DFT results

We ran LAK on r²SCAN geometries on an In atom (bonded to 6 O; 2.30 Å from the defect) at an O vacancy (charge 0; the missing O was bonded to 1 In and 2 Ga; nearest metals Ga at 1.6 Å, Ga at 1.8 Å, In at 2.3 Å, Zn at 2.9 Å and Zn at 3.0 Å) in InGaZnO4 in the amorphous state (remark: such values missed their lab check, which had only other elements; a learned potential made the glass; the sign means little, as η is near 1) and found that its quadrupole coupling C_Q of ¹¹⁵In is -188 MHz.